Calculated properties

## gas-phase abstraction TiCpCl3 + SiCl3 → TiCpCl2 + SiCl4
ωB97X-D3(BJ) results
reacting Ti-Cl bond length in reactant 1: 2.21 angstrom
Mayer bond order (MBO) of the reactive Ti–Cl bond in the first reactant: 1.14
Hirshfeld charge of Ti in the first reactant: 0.35 e

## transition state for gas-phase ligand exchange between Ti(CH<sub>3</sub>)Cl<sub>3</sub> and SiH(CH<sub>3</sub>)<sub>3</sub> to give TiH(CH<sub>3</sub>)Cl<sub>2</sub> and SiCl(CH<sub>3</sub>)<sub>3</sub>, on the singlet potential energy surface
ωB97X-D3(BJ) results
bond-breaking Ti···Cl distance: 2.38 angstrom
breaking-bond Ti-Cl MBO: 0.67
bond-breaking Si···H distance: 1.70 angstrom
breaking-bond Si-H MBO: 0.35
incipient Ti–H bond distance: 1.71 angstrom
MBO of the forming Ti–H bond: 0.56

## product complex of the gas-phase abstraction TiCpCl3 + GeH3 → TiCpCl2 + GeH3Cl, spin doublet
ωB97X-D3(BJ) results
Ti–Cl separation for the bond that undergoes scission in the reaction: 2.55 angstrom
Ti–Cl Mayer BO (bond cleaved in the reaction): 0.41
distance between the Ge and Cl atoms that become bonded in the reaction: 2.22 angstrom
Ge-Cl Mayer bond order (bond formed by the reaction): 0.78

## post-reaction complex of the silylation Ti(CH<sub>3</sub>)Cl<sub>3</sub> + SiH<sub>2</sub>Cl<sub>2</sub> → Ti(SiHCl<sub>2</sub>)(CH<sub>3</sub>)Cl<sub>2</sub> + HCl in the gas phase, spin multiplicity 1
ωB97X-D3(BJ) results
Ti–Cl separation for the bond that undergoes scission in the reaction: 2.57 angstrom
Ti–Cl Mayer BO (bond cleaved in the reaction): 0.44
H–Si separation for the bond that undergoes scission in the reaction: 2.78 angstrom
H–Si Mayer BO (bond cleaved in the reaction): 0.00
distance between the Ti and Si atoms that become bonded in the reaction: 2.50 angstrom
Ti-Si Mayer bond order (bond formed by the reaction): 0.89

## transition state of the gas-phase protolysis Ti(NH2)CpCl2 + NH3 → Ti(NH2)2CpCl + HCl, spin multiplicity 1, reaction step 1/2
ωB97X-D3(BJ) results
Ti–Cl separation for the bond that undergoes scission in the reaction: 4.25 angstrom
Ti–Cl Mayer BO (bond cleaved in the reaction): 0.03
H–N separation for the bond that undergoes scission in the reaction: 1.10 angstrom
H–N Mayer BO (bond cleaved in the reaction): 0.72
distance between the Ti and N atoms that become bonded in the reaction: 2.09 angstrom
Ti-N Mayer bond order (bond formed by the reaction): 0.76